Computed values

HSE06 run on ZrSc2Pt3Pd3In3 (Imm2), -2% biaxial strain in the (100) plane finished: density of states within about 0.4 eV of the Fermi energy = 0.401 states/eV per atom, E_strained − E_unstrained = 10.90 meV/atom, average in-plane normal stress (+ tensile, − compressive) = -5.214 GPa
PBEsol run on MgFeO4 (Pnc2), on the lattice of MgRuO4 finished: density of states within about 0.4 eV of the Fermi energy = 0.464 states/eV per atom, spin polarisation in the vicinity of the Fermi level = 64.13 %, maximum local spin moment = 1.614 μB
SOGGA run on Hf2ZrSe5Te (Cm) finished: density of states within about 0.4 eV of the Fermi energy = 0.171 states/eV per atom
WC run on Ga2AlB3N2Sb4 (Cm) finished: density of states within about 0.4 eV of the Fermi energy = 0.196 states/eV per atom
OFR2 run on In6BiSbTe4 (C2/m) finished: density of states within about 0.4 eV of the Fermi energy = 0.333 states/eV per atom
HSE06 run on Ta8ZrNb3 (C2/m) finished: density of states within about 0.4 eV of the Fermi energy = 1.138 states/eV per atom, excess enthalpy over a mechanical mixture of I4/mmm Ta2Nb and I4/mmm Ta2Zr = 23.18 meV/atom
HSE06 run on NbAu3 (R-3m) (remark: doubtful: it relaxed to a cell whose proportions differ from the given one's by over 8%) finished: density of states within about 0.4 eV of the Fermi energy = 0.978 states/eV per atom
r2SCAN run on SrYAl3Ga (R3m) finished: density of states within about 0.4 eV of the Fermi energy = 0.482 states/eV per atom, Γ-point frequency of the computational cell's topmost phonon branch = 338.0 cm^-1, excess enthalpy over a mechanical mixture of F-43m SrYAl4 and F-43m SrYGa4 = -7.531 meV/atom